First-principles data

| formula | symmetry | system | theory | remark | result |
|---|---|---|---|---|---|
| YPd2Si2 | I4/mmm | - | RPBE | not checked against measurements | Fermi surface area summed over both spins 26.6 Å⁻²; mean Fermi velocity 6.61 ×10⁵ m/s; density of states at the Fermi level 0.457 states/(eV atom) |
| vacuum-separated HfO2 (112) slab containing 8 cation planes and constructed from the tetragonal structure (space group P42/nmc) | - | indexed on a 3.6 × 3.6 × 5.2 Å cell, with 4 H2O taken up on each face per 36 Å² cell | PBEsol on r2SCAN+rVV10 geometries | not checked against measurements; it may have no barrier to the lower form; some molecules are loosely bound and turn easily; sensitive to the arrangement of H; only metastable | magnitude of the difference between its faces' vacuum levels 0.00 eV |
| LuCuSi | P63/mmc | r2SCAN structure | r2SCAN + SOC + Boltzmann transport with a constant mean free path | not checked against measurements | transverse orbital magnetoresistance Δρ/ρ (averaged over three axes, with field times mean free path at 100 T nm) 3.0 %; transverse orbital magnetoresistance Δρ/ρ (averaged over three axes, with field times mean free path at 1000 T nm) 81 %; longitudinal orbital magnetoresistance Δρ/ρ (averaged over three axes, with field times mean free path at 100 T nm) 0.35 %; longitudinal orbital magnetoresistance Δρ/ρ (averaged over three axes, with field times mean free path at 1000 T nm) 7.3 % |
| amorphous gallium zinc oxide with an atomic Ga:Zn ratio of 5:1 | - | O atom (bonded to 3 Ga; 3.08 Å from the defect) at an O vacancy holding one H (charge -1; as H on metal; the missing O was bonded to 2 Ga and 2 Zn; nearest metals Ga at 1.4 Å, Ga at 1.7 Å, Ga at 2.1 Å, Ga at 3.0 Å and Ga at 3.6 Å) | r2SCAN | such values missed their lab check; a learned potential made the glass; metals trap two of the electrons, and in HSE06 such forms are almost never as stable as charge +1 | quadrupole coupling C_Q of ¹⁷O 5.29 MHz; field-gradient asymmetry η 0.43 |
| interstitial O in amorphous InGaZnO4 | - | at a site where it rests at charge 0 as a peroxide ion, with O bonded to In at 2.22 Å, and O bonded to Ga at 1.92 Å, Ga at 2.08 Å, In at 2.39 Å | HSE06 (relaxed in HSE06) | a learned potential made the glass; not checked against measurements, and a related check on crystals missed; the RPA puts such levels lower in energy; one site in one model; includes a lasting rearrangement of the glass | transition level below conduction band (0/-2) 1.22 eV |
| am-SiO2 with a surface OH concentration of 4.1 per nm² | - | C atom (in C3H7Cl2Si; bonded to 3 H and C) of the adsorbed product of the step O-H* + Si(nPr)Cl3 → O-Si(nPr)Cl2* + HCl, coverage 0.69 per nm² | PBEsol ΔSCF on r2SCAN+rVV10 geometries | its lab check passed, but had no case like this; one small patch, and a learned potential made the glass; the surface is metastable, as it has a lower form; the product may have lower forms | core-level C 1s binding energy (from the vacuum level of the adsorbate-free surface, calibrated to one measured line) 290.07 eV |
| amorphous gallium zinc oxide with an atomic Ga:Zn ratio of 1:5 | - | O atom (neighbours Ga at 1.79 Å (which has 4 O), Zn at 1.92 Å (3 O), Zn at 1.93 Å (4 O); 2.71 Å from the defect) at an O vacancy (charge 0; the missing O was bonded to 1 Ga and 2 Zn; nearest metals Ga at 1.6 Å, Zn at 1.6 Å, Zn at 1.7 Å, Zn at 3.2 Å and Ga at 3.3 Å) | LAK on r2SCAN geometries | such values missed their lab check; a learned potential made the glass | quadrupole coupling C_Q of ¹⁷O 3.59 MHz; field-gradient asymmetry η 0.72 |
| polar dissociation of an isolated SO2F2 molecule to SO2F⁺ and F⁻ by electron impact | - | - | r2SCAN-D4//ωB97X-D3(BJ) | not checked against measurements | thermochemical threshold energy at 0 K 11.78 eV |
| the aqueous cleavage of the Y-O bond of Y(OH)F(H2O)-OY(OH)2(H2O) (a cluster model of Y2O3) by H3PO4 | - | 3 further explicit waters, etchant at 1 mol/L, a path on which the metal first binds the new group | ωB97M-V/SMD//B3LYP-D4 | this method missed its lab check; includes the metal's uptake of water; the metal may hold too few waters; forms with a further bridge, which can be much lower, were left out | Gibbs energy of the reactant complex relative to the separated reactants (25 °C) -117.3 kJ/mol; Gibbs energy of the first transition state relative to the separated reactants (Y-O forms, 25 °C) -107.8 kJ/mol; Gibbs energy of the first intermediate relative to the separated reactants (with the bond whole and a new group other than water on the metal, 25 °C) -153.9 kJ/mol; Gibbs energy of the second transition state relative to the separated reactants (Y-O forms, 25 °C) -151.2 kJ/mol; Gibbs energy of the second intermediate relative to the separated reactants (with the bond whole and a new group other than water on the metal, 25 °C) -170.8 kJ/mol; Gibbs energy of the third intermediate relative to the separated reactants (with the bond whole and a new group other than water on the metal, 25 °C) -150.3 kJ/mol |
| Σ65 (11 3 0)[001] symmetric tilt grain boundary in bcc Mo | - | - | r2SCAN | - | radius of the largest interstitial hole, to the nearest nucleus 2.25 Å |
| PF2_ad → PF_ad + F_ad on IrSi (011) (Si-terminated, axes b < a < c) | - | - | r2SCAN+rVV10//rev-vdW-DF2 | the same calculation in rev-vdW-DF2 missed its lab check | activation barrier from the adsorbed reactant 0.51 eV |
| β-Si3N4(0001) (6.0 OH/nm², 6.0 NH/nm²) after F substitution of 0.7 OH/nm² | - | reaction OH(surface) + HF(g) → F(surface) + H2O(g), 1.50 nm² cell | RPBE//r2SCAN+rVV10 | not checked against measurements; the starting surface has a lower form | mean reaction energy (from zero up to this coverage) -0.42 eV |
| appearance of F⁺ from gaseous SnH2F2 under electron impact (co-products: SnH2F + 2 e⁻) | - | - | r2SCAN-D4//ωB97X-D3(BJ) | not checked against measurements | thermochemical threshold energy at 0 K 22.51 eV |
| amorphous TiO2 with 4.1 OH per nm² | - | (1-ethyl-1,4-cyclohexadiene)(ethylbenzene)ruthenium adsorbed, 1.46 nm² cell | HSE06-D3(BJ)//r2SCAN+rVV10 | not checked against measurements; crowded by its periodic images; one patch of a glass that a learned potential made | molecular adsorption energy (negative if bound) -1.65 eV |
| a free-standing (-101) film of 8 cation layers cut from monoclinic (P21/c) Hf0.5Zr0.5O2 | - | Hf and Zr in alternate planes, bare | one-shot HSE06 on r2SCAN+rVV10 orbitals and geometries | this method missed its lab check; the k-mesh can miss a band edge | ionisation energy (from the bulk band edge, mean of both faces) 7.44 eV |
| gas-phase reaction Ni(tmeda)Cl2 → NiCl2 + tmeda | - | tmeda: tetramethylethylenediamine | RPBE//PBE0-D3(BJ) | not checked against measurements | reaction enthalpy at 298 K 112.2 kJ/mol |
| gaseous AsN⁺ | - | doublet, cation of: arsenic mononitride | ωB97X-D3(BJ) | - | zero-point energy 0.063 eV; harmonic wavenumber 1013 cm-1 |
| H-passivated AlN(0001), except at the reaction site | - | reaction GaCH3(g) + NH2* → NH(GaH(CH3))* (insertion in a surface bond) at a surface Al atom, H on three top atoms in four, a neighbouring Al bears H, 1.00 nm² cell | transition-state theory on rev-vdW-DF2//r2SCAN+rVV10 | not checked against measurements; a higher saddle may lie on the way; an electron probably moves on adsorption; the surface has already gained unpaired spins; the surface rearranged as it relaxed | log10 of the rate constant of crossing the barrier in s⁻¹ (from the adsorbed state, 1100 °C) 10.4; log10 of the rate constant of crossing the barrier in s⁻¹ (from the adsorbed state, 1350 °C) 10.8; log10 of the rate constant of crossing the barrier in s⁻¹ (from the adsorbed state, 1600 °C) 11.2 |
| pristine (0001) facet of α-phase Al2O3 | - | Cl atom (in CH3Cl2Si; bonded to Si) of reacted SiMeCl3 (split into CH3Cl2Si (on Al and O) and Cl (on Al)), coverage 0.73 per nm² | r2SCAN+rVV10 | other products may be lower | bond length Cl-Si 2.04 Å; height above the adsorbate-free surface's top heavy atom 2.7 Å |
| gas-phase ion-pair formation e⁻ + SeH(OMe) → SeH⁻ + OCH3⁺ (rearranged) + e⁻ | - | - | PBE0-D3(BJ)//ωB97X-D3(BJ) | not checked against measurements | thermochemical threshold energy at 0 K 7.29 eV |
| free pair of neutral phosphorus and lutetium atoms | - | lowest electronic state found, classical scattering by the repulsive part of the potential, by centre-of-mass energy | scalar-relativistic LDA | not checked against measurements | momentum-transfer cross section (at 100 eV) 3.89 Å²; momentum-transfer cross section (at 300 eV) 2.41 Å²; momentum-transfer cross section (at 1000 eV) 1.26 Å²; momentum-transfer cross section (at 3000 eV) 0.644 Å² |
| amorphous gallium zinc oxide with an atomic Ga:Zn ratio of 2:1 | - | O atom (bonded to 2 Ga and 1 Zn; 2.73 Å from the defect) at an O vacancy holding two H (charge 0; as two H on metals; the missing O was bonded to 3 Ga; nearest metals Ga at 1.9 Å, Ga at 2.0 Å, Ga at 2.4 Å, Ga at 3.3 Å and Ga at 3.4 Å) | r2SCAN | not checked against measurements; a learned potential made the glass; with the core hole its sign may differ | initial-state O 1s binding-energy shift (relative to its element's mean in the defect-free film) -0.11 eV; initial-state O 1s binding-energy shift (relative to the same atom without the defect) -0.47 eV |
| amorphous indium zinc oxide with an atomic In:Zn ratio of 1:3 | - | O atom (bonded to 1 In and 3 Zn; 3.47 Å from the defect) at an O vacancy (charge 0; the missing O was bonded to 1 In and 3 Zn; nearest metals Zn at 1.7 Å, In at 1.9 Å, Zn at 2.1 Å, Zn at 2.4 Å and Zn at 3.2 Å) | r2SCAN | such values missed their lab check; a learned potential made the glass; it may ionize in a larger cell | quadrupole coupling C_Q of ¹⁷O -2.62 MHz; field-gradient asymmetry η 0.66 |
| Mo-Al compound Mo3Al | Pm-3n | off-center substitutional F at the Mo site | RPBE + defect scattering theory | not checked against measurements | residual resistivity in the dilute limit 51.9 μΩ cm per at.% |
| gas-phase reaction TaCl4(OEt) → TaHCl4 + MeCHO | - | - | ωB97M-V//PBE0-D3(BJ) | not checked against measurements | reaction enthalpy at 298 K 216.7 kJ/mol; Gibbs energy of reaction at 298 K and 1 bar 167 kJ/mol; Gibbs energy of reaction at 500 K and 1 bar 131 kJ/mol; Gibbs energy of reaction at 700 K and 1 bar 94 kJ/mol |
| B substituting for one W atom in the first layer of the W(100) surface | - | B relaxes off the site | rev-vdW-DF2 | - | height of B above the clean surface's top atoms -0.79 Å; displacement of B from the lattice site 0.83 Å; distance from B to the nearest W 2.27 Å; Bader charge of B -0.86 e; largest displacement of a host atom 0.29 Å |
| reaction Zr(NCO)4(g) + e⁻ → Zr(NCO)3⁺(g) + NCO⁻(g) + e⁻ | - | - | B2GP-PLYP-D3(BJ)//ωB97X-D3(BJ) | not checked against measurements | thermochemical threshold energy at 0 K 8.96 eV |
| adatom of copper on the C2/m-phase CuAl(100) surface terminated by both Al and Cu atoms | - | ideal cut, lowest-energy termination, cell with β = 125° | RPBE + transition-state theory with r2SCAN vibrations | the same calculation in r2SCAN missed its lab check on pure metals' adatoms; a lower form of the defect may exist; this ideal face wouldn't be stable in equilibrium | log10 of the defect's own diffusion coefficient in cm²/s at 300 °C (along [0-10]) -4.5; log10 of the surface mass-transport diffusivity δD in cm³/s at 100 °C (along [0-10], stoichiometric crystal) -22.2; log10 of the surface mass-transport diffusivity δD in cm³/s at 300 °C (along [0-10], stoichiometric crystal) -18.2; log10 of the surface mass-transport diffusivity δD in cm³/s at 400 °C (along [0-10], stoichiometric crystal) -17.0 |
| perovskite BaZrO3 | - | (001) film at -2% biaxial strain, space group I4/mcm, pseudocubic axes a ≤ b | PBEsol | not checked against measurements | lattice constant a 4.094 Å; lattice constant b 4.094 Å; lattice constant c 4.240 Å; volume per formula unit 71.09 Å³; mean bond angle at the anions that join octahedra 169.1 degrees |
| COOH adsorbed on Si-terminated NbSi2(10-12) | - | - | rev-vdW-DF2 | - | shortest bond from adsorbate O to surface Si 1.76 Å; shortest bond from adsorbate C to surface Nb 2.25 Å; longest O-C bond length within the adsorbate 1.33 Å; O-H bond length within the adsorbate 0.98 Å |
| the gas-phase dissociative ionization e⁻ + C3H8 → C2H5⁺ + CH3 + 2 e⁻ | - | parent molecule: propane | ωB97M-V//ωB97X-D3(BJ) | - | thermochemical threshold energy at 0 K 11.76 eV |
| gaseous SeOF | - | name: fluorooxoselenium | r2SCAN-D4//ωB97X-D3(BJ) | this method's mean absolute error is over its lab check's limit | adiabatic electron affinity 1.59 eV |